ordered CdS₀.₂Te₀.₈ (010) surface (Cm, no. 8), film thickness 9.0 Å | DFT (PBEsol) | electron affinity: 3.94 eV
Ti₆C₅F (C2/m, no. 12), nitrogen on the carbon site (N_C) (site 2 of 3), 1-in-20 replacement | BEEF-vdW | density of states within about 0.4 eV of the Fermi energy: 0.340 states/eV per atom
IrRhNi₂ (100) surface (I-4m2, no. 119), film thickness 7.2 Å | MS1 | density of states within about 0.2 eV of the Fermi energy: 1.444 states/eV per atom
C54 TiGe₂ (110) surface, film thickness 6.5 Å | HSE06 hybrid DFT (remark: doubtful: it includes the strain energy of another functional's geometry) | specific surface energy: 1.34 J m⁻²